DFT results

We ran DFT (PBEsol) on FeRhCoGa(110) surface (F-43m, No. 216) (6.2 Å film) and found that its magnetic moment per atom is 1.1 μ_B/atom.
When MnGeCl4 (C2/m, No. 12) is calculated with HSE06 hybrid DFT, the magnetic moment per atom is 0.8 μ_B/atom.
We ran r2SCAN+D3(BJ) on a 2D slab of Mg2NiBr6 (C2/m, No. 12) (2 layers) and found that its magnetic moment per atom is 0.2 μ_B/atom.
When the (110) surface of MgCo5Ga4 (P4/mmm) (6.1 Å film) is calculated with HSE06 hybrid DFT, the magnetic moment per atom is 0.7 μ_B/atom.